* AlN, C_N–Mg_Al center, q = 0, S = 1, approx. Cs point group: HSE06 (remark: such values missed their lab check; the ground state is unsure; not corrected for spin contamination; values under 150 MHz may be the supercell's) zero-field splitting D (spin-spin part only) 16978 MHz, size of the zero-field splitting E (spin-spin part only) 111 MHz
* zircon-type O4SiZr, Vac_Si, net charge 0, spin quantum number 1, approx. C1 local symmetry: r²SCAN on HSE06 geometries (remark: such values missed their lab check; a lower, rearranged state exists; the state is in doubt; not corrected for spin contamination) zero-field splitting D (spin-spin part only) 53097 MHz, size of the zero-field splitting E (spin-spin part only) 253 MHz